{"formula": "Tl4O3", "sg": "P21/m", "xc": "r²SCAN+rVV10", "Tl 6s orbital occupancy per atom": 1.4, "Tl 6s-band center vs. VBM (occupied states) [eV]": -4.29, "Tl 6p orbital occupancy per atom": 0.9, "Tl 6p-band center vs. VBM (occupied states) [eV]": -3.33, "O 2p orbital occupancy per atom": 4.9, "O 2p-band center vs. VBM (occupied states) [eV]": -2.51}
{"formula": "Tl3OF", "sg": "P2_1/m", "xc": "r²SCAN+rVV10", "F 2p orbital occupancy per atom": 5.6, "F 2p-band center vs. VBM (occupied states) [eV]": -4.49}
{"formula": "Sr2RhIr", "sg": "Amm2", "xc": "DFT (r2SCAN)", "Rh 4d orbital occupancy per atom": 8.6, "DOS-weighted average of E − EF over occupied Rh 4d states [eV]": -2.38, "Ir 5d orbital occupancy per atom": 8.3, "DOS-weighted average of E − EF over occupied Ir 5d states [eV]": -2.30}
{"formula": "RbFe2AuI8", "sg": "C2/m", "xc": "r²SCAN+U+rVV10", "Rb 4p orbital occupancy per atom": 6.0, "Rb 4p-band center vs. VBM (occupied states) [eV]": -10.75, "Fe 3d orbital occupancy per atom": 6.1, "Fe 3d-band center vs. VBM (occupied states) [eV]": -5.50, "Au 5d orbital occupancy per atom": 9.6, "Au 5d-band center vs. VBM (occupied states) [eV]": -3.34}
{"formula": "Tl3La3HfSe8", "sg": "R-3m", "xc": "r²SCAN+rVV10", "Tl 6s orbital occupancy per atom": 1.9, "Tl 6s-band center vs. VBM (occupied states) [eV]": -4.48, "Tl 6p orbital occupancy per atom": 0.9, "La 5d orbital occupancy per atom": 1.8, "La 4f orbital occupancy per atom": 0.2, "La 4f-band center vs. VBM (occupied states) [eV]": -1.49}
{"formula": "MgAg8", "sg": "I4/mmm", "xc": "DFT (r2SCAN)", "Ag 4d orbital occupancy per atom": 9.9, "DOS-weighted average of E − EF over occupied Ag 4d states [eV]": -4.89}
{"formula": "C10H15N3O4", "sg": "Pc", "xc": "r²SCAN+rVV10", "N 2p orbital occupancy per atom": 3.1, "N 2p-band center vs. VBM (occupied states) [eV]": -7.06}
{"formula": "K4P21I", "sg": "Cmcm", "xc": "r²SCAN+rVV10", "K 3p orbital occupancy per atom": 6.0, "K 3p-band center vs. VBM (occupied states) [eV]": -13.84, "P 3p orbital occupancy per atom": 3.4, "I 5p orbital occupancy per atom": 5.7, "I 5p-band center vs. VBM (occupied states) [eV]": -1.90}
{"formula": "Rb4NaPu3O8", "sg": "C2/m", "xc": "r²SCAN+U", "Rb 4p orbital occupancy per atom": 5.9, "Rb 4p-band center vs. VBM (occupied states) [eV]": -12.63, "Pu 6d orbital occupancy per atom": 1.4, "Pu 6d-band center vs. VBM (occupied states) [eV]": -4.36, "Pu 5f orbital occupancy per atom": 5.0, "Pu 5f-band center vs. VBM (occupied states) [eV]": -1.98}
{"formula": "LiBi2IrO6", "sg": "P2_1/c", "xc": "DFT (r2SCAN)", "Bi 6s orbital occupancy per atom": 1.8, "Bi 6s-band center vs. VBM (occupied states) [eV]": -9.01, "Bi 6p orbital occupancy per atom": 1.3, "Bi 6p-band center vs. VBM (occupied states) [eV]": -4.38, "Ir 5d orbital occupancy per atom": 6.4, "Ir 5d-band center vs. VBM (occupied states) [eV]": -4.13}
{"formula": "C10H14Cl2N2O2Pd", "sg": "P-1", "xc": "r²SCAN+rVV10", "N 2p orbital occupancy per atom": 3.3, "N 2p-band center vs. VBM (occupied states) [eV]": -5.19, "H 1s orbital occupancy per atom": 0.6, "H 1s-band center vs. VBM (occupied states) [eV]": -5.06, "Pd 4d orbital occupancy per atom": 8.7, "Pd 4d-band center vs. VBM (occupied states) [eV]": -1.72}
{"formula": "GaSAt", "sg": "P2_1/c", "xc": "r²SCAN+rVV10", "Ga 4s orbital occupancy per atom": 1.0, "Ga 4s-band center vs. VBM (occupied states) [eV]": -7.45, "Ga 4p orbital occupancy per atom": 1.7, "S 3p orbital occupancy per atom": 4.5, "S 3p-band center vs. VBM (occupied states) [eV]": -3.54, "At 6p orbital occupancy per atom": 5.1}